First-principles data

With r2SCAN, we obtain for TiAl2Si [I4/mmm] a density ρ of 3.64 g cm⁻³, an energy above the convex hull of competing phases of 28 meV atom⁻¹, a cohesive energy E_c of 4.54 eV/atom and a DOS at the Fermi level of 0.45 per eV per atom.
Calculations on Ba5O(O2)4 [I4mm] with r2SCAN yield a density ρ of 5.62 g cm⁻³ and a cohesive energy E_c of 4.72 eV/atom.